crystal  space group  case  theory  remark  result
beta-Si3N4  -  H interstitial (H_i), total magnetic moment 0 μB for q = +1 and 1 μB for q = 0, metastable configuration at q = +1  DD-r2SCAN  a lower electronic state was found; one charge is never the lowest (negative U); one vibration describes it poorly; such values missed their lab check  Huang-Rhys parameter for charge state +1, from the relaxed geometry of charge state 0 14; effective harmonic phonon energy of the q = +1 potential energy curve in the +1/0 configuration coordinate diagram 351 meV; effective harmonic phonon energy of the q = 0 potential energy curve in the +1/0 configuration coordinate diagram 68 meV
α-quartz SiO2  P3221  vacancy–vacancy defect pair (VO–VSi), total magnetic moment 0 μB for q = +2 and 1 μB for q = +1, metastable configuration at q = +2  DD-r2SCAN  a lower electronic state was found; it has rearranged away from the named sites; one charge is never the lowest (negative U); an unsure charge correction; one vibration describes it poorly; such values missed their lab check  Huang-Rhys parameter for charge state +2, from the relaxed geometry of charge state +1 85; effective harmonic phonon energy of the q = +2 potential energy curve in the +2/+1 configuration coordinate diagram 48 meV; Huang-Rhys parameter for charge state +1, from the relaxed geometry of charge state +2 110; effective harmonic phonon energy of the q = +1 potential energy curve in the +2/+1 configuration coordinate diagram 36 meV
monoclinic HfO2  P21/c  H–N defect pair (H_i–N_i), total magnetic moment 0 μB for q = +2 and 1 μB for q = +1, metastable configuration at q = +2  r2SCAN  a lower electronic state was found; one charge is never the lowest (negative U); one vibration describes it poorly; from an extrapolated curve; such values missed their lab check  Huang-Rhys parameter for charge state +1, from the relaxed geometry of charge state +2 140